crystal	space group	functional	atomic volume [Å^3/atom]
In2GaP3	Cm	PBE+D3	24